r²SCANh run on MnTiO4 (space group Cmmm) finished: calculated E_g = 1.6 eV
hybrid DFT (HSE06) run on HfAs2O5 (space group Pbcn, No. 60) finished: calculated E_g = 4.0 eV
DD-r²SCANH with spin-orbit coupling run on Hf2GeSiO8 (space group I-4m2, No. 119) finished: calculated E_g = 8.2 eV
hybrid DFT (HSE06) run on Sc11Nb3O24 (space group P1) finished: calculated E_g = 4.8 eV
HSE06 with spin-orbit coupling run on K2CuBi (space group Cmcm) finished: calculated E_g = 1.1 eV
DD-RSH-CAM with spin-orbit coupling run on Zn3Ga2N4 (space group P63/mmc) finished: calculated E_g = 1.2 eV
DFT (r2SCAN) run on PaNdO4 (space group P4/mmm, No. 123) (remark: 4f levels left out) finished: calculated E_g = 2.6 eV
DFT (r2SCAN) run on Ni3ScB2 (space group P6/mmm, No. 191) finished: calculated E_g = 0.0 eV